Simulation summary

Task: estimate the optB86b-vdW result for C₁₈H₁₀Cl₂P₂O₄ (space group P2₁/c).
Answer: density of states within about 0.4 eV of the Fermi energy 0.076 states/eV per atom

Task: estimate the rev-vdW-DF2 result for Mo₃TiSe₅Te₃ (space group Cm) (+2.25% biaxial strain in the (100) plane).
Answer: density of states within about 0.4 eV of the Fermi energy 0.416 states/eV per atom, strain energy 9.933 meV/atom and average in-plane stress (σ_xx + σ_yy)/2 (tensile > 0) 3.063 GPa

Task: estimate the r2SCAN result for VO₂ (space group P2₁/c).
Answer: density of states within about 0.4 eV of the Fermi energy 0.325 states/eV per atom, DOS spin polarization near E_F 99.98 % and highest spin magnetic moment among all atomic sites 1.097 μ_B

Q: What does r2SCAN give for Re₂Mo₂S₅TeSe₂ (space group Pm) (+0.5% uniaxial strain along [100])?
A: The density of states within about 0.4 eV of the Fermi energy is 0.416 states/eV per atom.

Q: What does PBEsol give for Cd2SSe (space group Pmmn) (remark: doubtful: it relaxed to a cell whose proportions differ from the given one's by over 8%)?
A: The density of states within about 0.4 eV of the Fermi energy is 0.263 states/eV per atom and the ΔE vs. I41/amd order is -1.950 meV/atom.

Q: What does PBEsol give for HfNbCS (space group P63mc)?
A: The density of states within about 0.4 eV of the Fermi energy is 0.351 states/eV per atom and the ΔE vs. P6̄m2 order is -0.343 meV/atom.

Q: What does LDA (VWN) give for Bi5GeS5 (space group C2/m)?
A: The density of states within about 0.4 eV of the Fermi energy is 0.379 states/eV per atom.

Q: What does LDA (VWN) give for GaFeHf₄ (space group P4/mcc)?
A: The density of states within about 0.4 eV of the Fermi energy is 1.098 states/eV per atom.

Task: estimate the LDA result for Pt₂Co (space group Immm) (spins up-up-down-down).
Answer: density of states within about 0.4 eV of the Fermi energy 1.552 states/eV per atom, highest spin magnetic moment among all atomic sites 1.663 μ_B and energy referenced to the solution from a parallel initial spin alignment 110.3 meV per Co atom

Q: What does PBEsol give for W₈Ta₂Hf (space group C2/m)?
A: The density of states within about 0.4 eV of the Fermi energy is 0.511 states/eV per atom.

Task: estimate the PBEsol result for InLa₃N₂ (space group P6₃/mmc) (on the lattice of Y3InN2).
Answer: density of states within about 0.4 eV of the Fermi energy 0.617 states/eV per atom

Task: estimate the rVV10 result for C12H36Br2P4Tc (space group I-42m) (at 1 GPa).
Answer: density of states within about 0.4 eV of the Fermi energy 0.056 states/eV per atom, DOS spin polarization near E_F -82.56 % and highest spin magnetic moment among all atomic sites 0.689 μ_B

Q: What does BEEF-vdW give for Ni₂PtPdSi₄ (space group P1) (P1 order with 33% unlike pairs)?
A: The density of states within about 0.4 eV of the Fermi energy is 0.310 states/eV per atom.

Task: estimate the rev-vdW-DF2 result for NbWS2Se2 (space group Pm) (+0.8% biaxial strain in the (001) plane).
Answer: density of states within about 0.4 eV of the Fermi energy 0.395 states/eV per atom, strain energy 1.614 meV/atom and average in-plane stress (σ_xx + σ_yy)/2 (tensile > 0) 1.768 GPa

Task: estimate the rVV10 result for Ti₃Zr₃C₂N₄ (space group Pmm2).
Answer: density of states within about 0.4 eV of the Fermi energy 0.349 states/eV per atom

Task: estimate the LDA result for TiWTa₂Se₈ (space group P6̄m2).
Answer: density of states within about 0.4 eV of the Fermi energy 0.474 states/eV per atom